Task: estimate the PBEsol result for Hf2GaN in R-3m.
Answer: bulk modulus 167 GPa

Q: What does WC give for Pb on the Si site (Pb_{Si}) in Sc3SiC in Pm-3m (sublattice concentration 1/8) (remark: doubtful: it includes the strain energy of another functional's geometry)?
A: The substitution energy is -0.1 eV.

Q: What does r2SCAN give for Mn on the W site (Mn_{W}) in V6WGe in Pm-3 (sublattice concentration 1/4)?
A: The lattice constant a is 4.761 Å, the mean distance from the doped site to its 12 nearest neighbours is 2.602 Å and the change in volume per atom is -1.588 %.

Q: What does rVV10 give for Rb2TcBr2I4 in C2/m?
A: The density of states within about 0.2 eV of the Fermi level is 1.340 states/eV per atom.

Task: estimate the SCAN result for Ag4SiGeTe6 in Cm (remark: doubtful: it includes the strain energy of another functional's geometry).
Answer: energy of formation -0.1 eV/atom

Task: estimate the HISS result for neutral antisite Se on the Te sublattice (Se_{Te}) (site 1 of 3) in a sheet of InGa5Te3Se3 (calculated in a cell of 36 atoms).
Answer: calculated widest gap near the Fermi level 2.711 eV and calculated gap between filled and empty levels 2.711 eV

Q: What does BLYP+D3 give for the (1 0 0) face of Al5P4Sb in I-4 (4.4 Å thick layer) (remark: doubtful: it includes the strain energy of another functional's geometry)?
A: The surface energy is 1.4 J/m2.

Task: estimate the HSEsol result for Pb on the In site (Pb_{In}) in Pd4In3 in R-3 (sublattice concentration 1/12).
Answer: density of states within about 0.4 eV of the Fermi level 0.263 states/eV per atom

Q: What does PBEsol give for a (110) film of Y2ZnIn (about 8 Å thick, with Cd for the outermost In) (remark: doubtful)?
A: The density of states within about 0.2 eV of the Fermi level is 0.982 states/eV per atom.

Q: What does r2SCAN give for the (0 1 0) face of VMo2 in P2_1/m (10.9 Å thick layer)?
A: The surface energy is 3.0 J/m2.

Q: What does PBEsol give for the (11-20) face of SrPtAl2 in R-3m (6.5 Å thick layer)?
A: The work function is 3.7 eV.

Task: estimate the r2SCAN+SOC result for CaPt2GeSi in P4/nmm.
Answer: energy of formation -0.9 eV/atom